Simulation summary

We ran GGA-PBEsol on Ni (nickel) [Fm-3m] (in tension along [111], other stresses relaxed) (remark: past the first instability in PBEsol) and found that its transverse strain (along [1-10], at 30% tensile strain) is -3.3 %. When a Zn atom (bonded to 4 O; 3.55 Å from the defect) at an O vacancy holding two H (charge +2; as one H on metal and a hydroxyl; the missing O was bonded to 4 Zn; nearest metals Zn at 1.7 Å, Zn at 2.0 Å, Zn at 2.2 Å, Zn at 2.6 Å and In at 3.1 Å) in amorphous indium zinc oxide with an atomic In:Zn ratio of 1:5 is calculated with r²SCAN (remark: such values missed their lab check; a learned potential made the glass; includes a lasting rearrangement of the glass), the quadrupole coupling C_Q of ⁶⁷Zn is -51.9 MHz and the field-gradient asymmetry η is 0.69. When scission of surface-bound CH<sub>3</sub>OH into surface-bound CH<sub>3</sub> and OH on the Al/Ru termination of RuAl(110) is calculated with r2SCAN+rVV10//rev-vdW-DF2 (remark: the same calculation in rev-vdW-DF2 missed its lab check; the path may rise further; only an estimate, as no saddle converged; the slab's lower magnetic state isn't used), the activation barrier from the adsorbed reactant is 0.70 eV and the energy of the transition state relative to the gas-phase reactant is -0.12 eV. When the gas-phase reaction CHCCHCCO → CHCCCCO + H is calculated with a collision-limit estimate on ωB97M-V//PBE0-D3(BJ) with Lindemann falloff (remark: not checked against measurements), the log10 of an upper bound on the rate constant in s⁻¹ (300 °C, in 100 Pa of N2) is -15.0. When an isolated Ti adatom on 2% biaxially compressed free-standing monolayer 2H-MoS<sub>2</sub> is calculated with HSE (remark: the same atoms are lower as another defect; such values missed their lab check), the transition level above valence band (+1/0) is 1.57 eV, the transition level below conduction band (+1/0) is 0.93 eV and the transition level relative to the vacuum level (+1/0) is -4.71 eV. When a 2-atom Ir cluster on Ge(100)-(2×1), with one H on each dimer atom (lowest form found, including any reaction with the surface) is calculated with HSE06+D3(BJ)//r2SCAN+rVV10 (remark: the same calculation in r2SCAN+rVV10 missed its lab check; it reacts with the surface, and a lower structure may well be missing), the binding energy per atom against isolated adatoms (positive if bound) is 0.78 eV. When Ru5 cluster adsorbed on the clean (001) surface of monoclinic WO<sub>3</sub> (lowest form found, unreacted with the surface) is calculated with r2SCAN+rVV10 (remark: this method missed its lab check), the binding energy per atom against isolated adatoms (positive if bound) is 0.92 eV, the energy to detach one atom as an isolated adatom is 1.52 eV, the energy per atom relative to the bulk metal is 2.15 eV, the binding energy per atom against free atoms (positive if bound) is 4.52 eV and the energy to split into adsorbed clusters of 3 and 2 atoms is 2.64 eV. We ran G0W0@ωB97X-D3(BJ)//ωB97X-D3(BJ) on gaseous B(OH)2 (name: dihydroxoboron) (remark: not checked against measurements) and found that its binding energy of occupied level 1 (counted from the highest, with levels of like energy grouped) is 8.6 eV, its binding energy of occupied level 2 (counted from the highest, with levels of like energy grouped) is 12.8 eV, its binding energy of occupied level 3 (counted from the highest, with levels of like energy grouped) is 14.5 eV, its binding energy of occupied level 4 (counted from the highest, with levels of like energy grouped) is 14.6 eV, its binding energy of occupied level 5 (counted from the highest, with levels of like energy grouped) is 15.0 eV and its binding energy of occupied level 6 (counted from the highest, with levels of like energy grouped) is 15.8 eV. We ran HSE06 ΔSCF on r2SCAN geometries on a N–Mg defect pair (N<sub>O</sub>–Mg<sub>Zr</sub>) in monoclinic zirconia [P2<sub>1</sub>/c] (charge +3, on the O site with 3 Zr at 2.05 to 2.16 Å, atom: O with 1 N at 1.28 Å, 1 Mg at 2.24 Å and 2 Zr at 2.44 to 2.59 Å, 1.3 Å from the defect) (remark: such values missed their lab check) and found that its core-level O 1s binding-energy shift (relative to the same site in the perfect crystal) is 4.90 eV and its core-level O 1s binding-energy shift (relative to the mean over O's sites in the perfect crystal) is 4.65 eV. When the reaction SiH4* → SiH3* + H* on Ir(211) precovered with 1.6 hfac per nm² (1.82 nm² cell, hfac: hexafluoroacetylacetonate) is calculated with optB88-vdW//rev-vdW-DF2 (remark: the same calculation in rev-vdW-DF2 missed its lab check on clean surfaces' barriers; the saddle is mainly another motion than the bond's breaking; a reactant or product has no intact minimum), the energy of the transition state relative to the gas-phase reactant is -0.07 eV. When H2O adsorbed on Ru(0001) precovered with 1.9 (MeCp) per nm² (1.59 nm² cell) is calculated with r2SCAN+rVV10//rev-vdW-DF2 (remark: the same calculation in rev-vdW-DF2 missed its lab check on clean surfaces; the clean surface's cell may differ in width), the change in adsorption energy from the clean surface (positive if weaker) is 0.09 eV. When the aqueous cleavage of the Ge-O bond of Ge(OH)3-OSiH3 (a cluster model of SiGe's oxide) by H3PO4 (1 further explicit water, etchant at 1 mol/L, associative path) is calculated with r2SCAN-D4/SMD//B3LYP-D4 (remark: this method missed its lab check), the Gibbs energy of the reactant complex relative to the separated reactants (25 °C) is 11.3 kJ/mol, the Gibbs energy of the first transition state relative to the separated reactants (Ge-O forms, 25 °C) is 16.1 kJ/mol, the Gibbs energy of the first intermediate relative to the separated reactants (adduct, 25 °C) is 4.4 kJ/mol, the Gibbs energy of the second transition state relative to the separated reactants (H transfer, 25 °C) is 27.0 kJ/mol, the Gibbs energy of the second intermediate relative to the separated reactants (adduct, 25 °C) is 27.1 kJ/mol and the Gibbs energy of the third transition state relative to the separated reactants (Ge-O breaks, 25 °C) is 34.8 kJ/mol. We ran r²SCAN on Si on In's site next to Si on In's site in bixbyite In2O3 [Ia-3] (charge +2, C1 symmetry, local vibrational mode: the 3rd highest of 8 found about its light atoms) (remark: its lab check passed, but had no case like this; further local modes may be missing) and found that its harmonic wavenumber is 800 cm-1 and its harmonic wavenumber (³⁰Si in place of ²⁸Si at both of the defect's Si) is 791 cm-1. When Nb-doped Rh(100) (one substitutional dopant, site 3.7 Å below the surface) is calculated with r2SCAN+rVV10 on rescaled rev-vdW-DF2 geometries (remark: the same calculation in rev-vdW-DF2 missed its lab check on pure metals), the substitution energy (Nb taken from solid Nb, Rh returned to solid Rh) is -1.75 eV. We ran r²SCAN on an O atom (bonded to 2 Ga and 1 Zn at 1.82 to 1.97 Å) in amorphous multicomponent oxide with In, Ga and Zn cations in a mole ratio of 1:2:1 (defect-free, quenched sample 6) (remark: such values missed their lab check; a learned potential made the glass) and found that its quadrupole coupling C_Q of ¹⁷O is -4.12 MHz and its field-gradient asymmetry η is 0.85. We ran r2SCAN+rVV10 on a parallel bilayer of GaSe-type GaTe with its upper layer shifted 5/12 of the cell's long diagonal from AbbA AbbA stacking (sites lettered from the bottom, anions in capitals, AbbA BccB is at 1/3) (remark: not checked against measurements) and found that its energy relative to AbbA BccB stacking is 10.11 meV per unit cell, its interlayer spacing between the facing atomic planes is 3.628 Å and its electrostatic potential step (vacuum above minus below) is -25.5 mV. We ran RPBE on r2SCAN geometries on vacancy-assisted Rh migration in MoSi<sub>2</sub> (molybdenum disilicide) [I4/mmm] (starting from Rh on Si's site and a vacancy of Si, whose lowest pair has Rh moved to Mo's site) (remark: not checked against measurements; an upper bound; activation energies built on it missed their lab check) and found that its migration barrier (within the (001) plane) is 1.16 eV and its upper bound on the migration barrier (in all three dimensions) is 3.05 eV. We ran r²SCAN on InSb:S (F-43m, N_S = 9.0×10²⁰ cm⁻³, 6.25% of Sb sites) (periodic array of neutral dopants, at the undoped r2SCAN+rVV10 lattice) (remark: not checked against measurements; rough, as the carriers share unlike valleys) and found that its mean linear lattice strain if the cell were freed is -0.252 %, its linear lattice strain per dopant density is -2.79 Å³ and its computed change in the band gap from the dopants' lattice strain alone is 0.046 eV. We ran HSE on substitutional Zr in C (carbon) [Fd-3m] (charge +1, spin 1/2, about Cs symmetry, nucleus: Zr with 12 C at 1.90 to 2.65 Å, part of the defect, 1.9 Å from the atom with the most spin) (remark: the isotropic part lacks core polarization) and found that its axial ⁹¹Zr hyperfine coupling b (A∥ = a + 2b) is -31.4 MHz. When an O atom (bonded to 1 In, 2 Ga and 1 Zn; 2.83 Å from the defect) at an O vacancy holding one H (charge -1; as H on metal; the missing O was bonded to 1 In and 2 Zn; nearest metals Zn at 1.6 Å, Zn at 1.8 Å, In at 1.8 Å, Zn at 2.8 Å and In at 2.9 Å) in amorphous multicomponent oxide with In, Ga and Zn cations in a mole ratio of 1:1:4 is calculated with HSE06 on r2SCAN geometries (remark: such values missed their lab check; a learned potential made the glass; metals trap two of the electrons, and in HSE06 such forms are almost never as stable as charge +1), the quadrupole coupling C_Q of ¹⁷O is 3.48 MHz. When an ordered monolayer of the thiol C8H18S (R-SH → RS* + ½ H2, R = octyl) on clean Ta-terminated θ-TaN(0001) (3.84 molecules per nm², 2 per cell) is calculated with rev-vdW-DF2, the number of gauche bonds in the tails is 0 per cell, the mean number of bonds to the surface is 3 per molecule and the mean bond length from the molecule's S to the surface's Ta is 2.54 Å. When the reactant complex of the gas-phase ligand exchange Mo((CH3)3CN)2(N(CH3)2)2 + SiH2Cl2 → Mo((CH3)3CN)2(N(CH3)2)Cl + SiH2ClN(CH3)2 (singlet) is calculated with ωB97X-D3(BJ), the entropy at 298 K and 1 bar relative to the separated reactants is -215.9 J/(mol K) and the total Hirshfeld charge on the first reactant's atoms is 0.29 e. We ran r2SCAN+rVV10 on Zn<sub>0.67</sub>Mg<sub>0.33</sub>O in the zinc blende structure with S on 8.33% of anion sites (stress-free, one quasi-random Zn32Mg16O44S4 cell) (remark: not checked against measurements) and found that its energy relative to the wurtzite phase is 25.9 meV per formula unit. We ran r2SCAN+rVV10 on the etch step (*Si)3CH + HCl(g) → (*Si)3CCl + H2(g) (HCl replacing H) on 4H-SiC(000-1), with one H on each top C atom (0.98 nm² cell) (remark: on the hexagonally stacked one of this polytype's two terraces) and found that its highest occupied level of the slab (before the step, relative to vacuum) is -4.09 eV, its lowest unoccupied level of the slab (before the step, relative to vacuum) is -1.16 eV and its change in the cell's outward dipole (at the transition state, from the surface before the step) is -1.04 e Å. When the reaction SiH2I2* → SiHI2* + H* on Ru/Si-terminated CsCl-type RuSi(110) precovered with 7.2 Cl per nm² (0.97 nm² cell) is calculated with optB88-vdW//rev-vdW-DF2 (remark: the same calculation in rev-vdW-DF2 missed its lab check on clean surfaces' barriers; the surface itself rearranges; the layer rearranges into a higher form than its reference, and a lower one may exist; it binds differently on the clean surface; the clean surface's value is doubtful), the energy of the transition state less that on the clean surface, both relative to the gas is 1.74 eV. When the band of the Si-Si stretch of SiH3 bonded to Si (mixed with the Si-Si stretch of SiH2 bonded to two Si; motion of the slab's own bonds; one mode per cell) at the reacting site before the step Si2H5* → SiH* + SiH4(g) (at two bonded surface atoms (Si-Si2H5 and Si-H)) on otherwise hydrogen-covered silicon (110) face (1.3 nm² cell) is calculated with r2SCAN+rVV10 (remark: less sure, as it couples to atoms that were held), the harmonic wavenumber is 410 cm-1. We ran rev-vdW-DF2 on MoBr<sub>4</sub>* on Mo<sub>3</sub>Si(110) (Si-terminated) with 14.8 H per nm² pre-adsorbed (1.35 nm² cell) (remark: this method missed its lab check on clean surfaces; the layer rearranges into a higher form than its reference, and a lower one may exist; an adsorbed state may be short-lived) and found that its adsorption energy (negative if bound) is -3.07 eV. We ran PBEsol on HSE06 geometries on Al on Hf's site next to Y on Hf's site in monoclinic HfO2 [P21/c] (charge -1, spin 1/2, about C1 symmetry, nucleus: Al with 6 O at 1.85 to 2.16 Å, part of the defect, 1.88 Å from the atom with the most spin) (remark: this charge is never the stable one; the isotropic part lacks core polarization) and found that its isotropic ²⁷Al hyperfine coupling a is -11.4 MHz and its axial ²⁷Al hyperfine coupling b (A∥ = a + 2b) is 0.77 MHz. When an O atom (bonded to 1 In, 1 Ga and 2 Zn; 2.65 Å from the defect) at an O vacancy (charge +2; the missing O was bonded to 3 In; nearest metals In at 2.5 Å, In at 2.6 Å, In at 3.0 Å, Zn at 3.2 Å and Zn at 3.4 Å) in amorphous multicomponent oxide with In, Ga and Zn cations in a mole ratio of 3:1:2 is calculated with r²SCAN (remark: not checked against measurements; a learned potential made the glass; without the cell's charged background, about 0.2 eV higher per unit of positive charge; with the core hole its sign may differ), the initial-state O 1s binding-energy shift (relative to its element's mean in the defect-free film) is 0.66 eV and the initial-state O 1s binding-energy shift (relative to the same atom without the defect) is 0.00 eV. When an O atom (in CH3O; bonded to C, and to Si of the surface) of reacted HCHO (turned into CH3O (with H from the slab, on Si)) on Si<sub>0.5</sub>Ge<sub>0.5</sub>(100)-2×1 with 1 ML of H (one on every dimer atom) (coverage 0.82 per nm²) is calculated with r2SCAN ΔSCF on r2SCAN+rVV10 geometries (remark: not checked against measurements; one random arrangement of the alloy; other products may be lower), the core-level O 1s binding-energy shift (relative to O bonded to C in gaseous HCHO) is -3.03 eV, the initial-state part of the O 1s shift (relative to O bonded to C in gaseous HCHO) is -0.13 eV and the final-state (screening) part of the O 1s shift (relative to O bonded to C in gaseous HCHO) is -2.90 eV. We ran GGA-PBEsol on zinc blende Al0.67Sc0.33N with Ca on 8.33% of the cation sites and Ti on 8.33% of the cation sites (stress-free, one quasi-random Al24Sc16Ti4Ca4N48 cell) (remark: not checked against measurements) and found that its energy relative to the wurtzite phase is 120.5 meV per formula unit. We ran HSE06 ΔSCF on r2SCAN geometries on F on O's site next to a vacancy of Si in ZrSiO4 [I41/amd] (charge -3, atom: Zr with 7 O at 1.99 to 2.42 Å and 1 F at 2.23 Å, 2.2 Å from the defect) (remark: such values missed their lab check, which had only other elements) and found that its core-level Zr 3d binding-energy shift (relative to the perfect crystal) is -1.13 eV.